| Crystal | Symmetry | Case | Theory | Result |
|---|---|---|---|---|
| ZrPtSn | #216 | temperature: 1600 | PET-MAD, by classical dynamics | average linear CTE (300–1600 K, MD with a universal MLIP) 8.3 ×10⁻⁶ K⁻¹ |
| Ba₂CuPdO₄ | #11 | temperature: 1600 | PET-OMat | average linear CTE (300–1600 K, MD with a universal MLIP) 23.3 ×10⁻⁶ K⁻¹; max-to-min spread Δα of the unit-cell axial expansivities between 300 and 1600 K in MD simulations using a universal potential 35.7 ×10⁻⁶ K⁻¹ |
| ThTi2Si2C | P4/mmm | temperature: 1600 | PET-MAD | average linear CTE (300–1600 K, MD with a universal MLIP) 10.3 ×10⁻⁶ K⁻¹; max-to-min spread Δα of the unit-cell axial expansivities between 300 and 1600 K in MD simulations using a universal potential 4.6 ×10⁻⁶ K⁻¹ |
| LiBO2 | I-42d | temperature: 1600 | PET-MAD, by classical dynamics | average linear CTE (300–1600 K, MD with a universal MLIP) 17.1 ×10⁻⁶ K⁻¹ |
| barium thorium oxide (BaThO₃) | #62 | temperature: 1600 | PET-MAD | average linear CTE (300–1600 K, MD with a universal MLIP) 11.6 ×10⁻⁶ K⁻¹ |